Within GGA-PBE, TaTiCSi [R3m, no. 160] (on the lattice of ZrTaCSi) is found to have a mean density of states in a window of roughly ±0.2 eV centred on EF of 0.768 states/eV per atom and a mean carrier speed at the Fermi energy of 3.517 10⁵ m/s.